otherwise clean germanium (001)-(2×1) surface, reaction GeCl3* → GeCl2* + Cl* (decomposition of an adsorbed fragment; the group's Cl moves to a surface Ge atom that is two bonds from its site, and its Ge atom bonds to a surface Ge atom that is two bonds from its site) at the two atoms of one dimer (Ge-GeCl3 and Ge-Cl), A = 2.56 nm² per surface cell by RPBE//r2SCAN+rVV10 (remark: not checked against measurements; a state with two lone dangling bonds may have a lower, spin-polarized form; other bonds change too) => reaction energy 0.14 eV